Computed values

crystal; system; method; harmonic wavenumber (64-site cell, one k-point) [cm-1]
Si; O interstitial next to a N interstitial, charge -1, Cs symmetry, local vibrational mode: the 3rd highest of 5, mainly a stretch of Si-N; RPBE at r²SCAN's lattice; 762